First-principles data

r2SCAN+rVV10 gives the band of the Si-O stretch of OH bonded to Si (mixed with the motion of the slab's own bonds; 5 modes per cell) at the reacting site after the step O-SiMe3* + Al2Me6 → O-Al2Me5* + SiMe4 (earlier: SiMe3(NMe2) binds at O-H and loses NMe2 as HNMe2) on α-cristobalite SiO2(101) surface with 4.9 single silanol groups per nm² (slab model with a cell area of 1.6 nm²) (remark: not checked against measurements; the product may have lower forms) an infrared intensity (per cell, field normal to the surface) of 160 km/mol.
DFT (r2SCAN) predicts that an In atom (bonded to 7 O; to 6 O without the defect; 2.78 Å from the defect) at interstitial H (charge -1; as a hydroxyl; nearest metals In at 2.6 Å, In at 2.8 Å, In at 2.8 Å, In at 2.8 Å and Ga at 2.8 Å) in amorphous In-Ga mixed oxide with a molar In-to-Ga ratio of 2:1 (remark: such values missed their lab check, which had only other elements; a learned potential made the glass; metals trap two of the electrons, and in HSE06 such forms are almost never as stable as charge +1; includes a lasting rearrangement of the glass) has a quadrupole coupling C_Q of ¹¹⁵In of 259 MHz and a field-gradient asymmetry η of 0.60.
r2SCAN ΔSCF on r2SCAN+rVV10 geometries gives a surface Ti atom (bonded to 5 N, and to O of the adsorbate; 0.1 Å below the adsorbate-free surface's top heavy atom; one of 3 alike) beside intact adsorbed Si(nPr)(OMe)3 on clean TiN(100) (adsorbed at an areal density of 0.56/nm²) (remark: its lab check passed, but had no case like this) a core-level Ti 2p3/2 binding-energy shift (relative to the substrate's own line) of 0.18 eV, an initial-state part of the Ti 2p3/2 shift (relative to the substrate's own line) of 0.27 eV and a final-state (screening) part of the Ti 2p3/2 shift (relative to the substrate's own line) of -0.09 eV.
DFT (r2SCAN) predicts that ZnSe (F-43m) with Cu replacing 3.12% of the Zn atoms (6.9×10²⁰ cm⁻³) (periodic arrangement of neutral dopant atoms, cell size and shape as in the undoped r2SCAN bulk) (remark: not checked against measurements) has a mean linear lattice strain if the cell were freed of -0.118 %, a linear lattice strain per dopant density of -1.72 Å³ and a theoretical change in the band gap from the dopants' lattice strain alone of 0.015 eV.
ωB97M-V/SMD//B3LYP-D4 gives the aqueous oxidation of the Ge-H bond of Ge(SiH3)3-H (a cluster model of SiGe) by H2O2 with HCl (3 further explicit waters, etchant at 1 mol/L, its parts already together, one-step oxidation) (remark: this method missed its lab check; ωB97M-V's barriers for Ge and SiGe are far above those from measured etch rates) a Gibbs energy barrier at 25 °C (largest rise from the reactants or any minimum reached first) of 125.2 kJ/mol and a log10 of the Eyring rate per bond in s⁻¹ (25 °C, 1 mol/L of preassociated etchant) of -9.1.
DFT (r2SCAN) predicts that an O atom (bonded to 1 Ga and 2 Zn; 2.87 Å from the defect) at an O vacancy holding one H (charge -1; as H on metal; the missing O was bonded to 1 Ga and 3 Zn; nearest metals Ga at 1.8 Å, Zn at 2.6 Å, Zn at 2.6 Å, Zn at 2.7 Å and Ga at 2.8 Å) in amorphous Ga-Zn oxide (Ga:Zn = 1:1) (remark: not checked against measurements; a learned potential made the glass; metals trap two of the electrons; includes a lasting rearrangement of the glass; without the cell's charged background, about 0.2 eV higher per unit of positive charge; with the core hole its sign may differ) has an initial-state O 1s binding-energy shift (relative to its element's mean in the defect-free film) of -0.53 eV and an initial-state O 1s binding-energy shift (relative to the same atom without the defect) of -0.04 eV.
HSE06 (partly with r2SCAN force constants) + T-matrix gives the P_Be defect in bromellite (beryllium oxide) (in the q = +1 charge state) (remark: not checked against measurements; the defect's scattering is probably a little low; a charged defect's resonance can depend on the cell's size; from a small supercell, whose images affect the defect strongly) a lowest resonant phonon-scattering frequency (sharp or broad, from the scattering phase shifts) of 3.0 THz.
r2SCAN+rVV10 predicts that In_4 on bare Ge(100)-p(2×2) featuring buckled surface dimers, no passivation (energetically best mounded or standing shape) (remark: may include a change of the surface itself) has a shortest In-In distance within the cluster of 2.85 Å, a shortest distance to a surface Ge atom of 2.64 Å, a net Bader charge on the cluster of 0.83 e, a net Hirshfeld spin moment on the cluster of 0.0 μB and an adhesion energy against the free cluster frozen in this shape (positive if bound) of 5.48 eV.